Calculated properties

When Ti$_5$Sn (P2$_1$/m) is calculated with DFT (r2SCAN), the incompressibility is 108 GPa.

When RbFeP$_2$O$_7$ (P2$_1$/c) is calculated with r2SCAN+U, the incompressibility is 60 GPa.

When Ag$_3$SiTe$_4$ (I-42m) is calculated with r2SCAN+rVV10, the incompressibility is 50 GPa.

We ran DFT (r2SCAN) on W$_3$CrB$_3$ (Cmcm) and found that its incompressibility is 349 GPa.

We ran DFT (r2SCAN) on Zn$_3$Al$_2$Te$_6$ (R3) and found that its incompressibility is 36 GPa.

We ran DFT (r2SCAN) on CuBC$_4$N$_4$ (P-43m) and found that its incompressibility is 68 GPa.

When orthorhombic Mn₃YCa₂O₉ (Pnma) is calculated with r2SCAN+U, the incompressibility is 187 GPa.

We ran DFT (r2SCAN) on NaLi$_2$Cu$_3$As$_2$ (R-3m) and found that its incompressibility is 45 GPa.

When chalcopyrite CuInSe$_2$ is calculated with r2SCAN+rVV10, the incompressibility is 65 GPa. In experiments on it, the bulk modulus is 75 GPa.

When YCuTe$_2$ (P2/m) is calculated with DFT (r2SCAN), the incompressibility is 47 GPa.

When AlHf$_4$N$_3$ (Pm-3m) is calculated with DFT (r2SCAN), the incompressibility is 194 GPa.

We ran r2SCAN+rVV10 on AgZn$_3$GaS$_5$ (P1) and found that its incompressibility is 77 GPa.

When O3-NaScO2 (R-3m) is calculated with DFT (r2SCAN), the incompressibility is 116 GPa.

We ran r2SCAN+rVV10 on Na$_2$Cd(SO$_4$)$_2$·2H$_2$O (P2$_1$/c) and found that its incompressibility is 49 GPa.

We ran DFT (r2SCAN) on Sc3CO2 (Immm) and found that its incompressibility is 182 GPa.

We ran DFT (r2SCAN) on Cs$_2$Ba$_2$O$_3$ (P2$_1$/c) and found that its incompressibility is 32 GPa.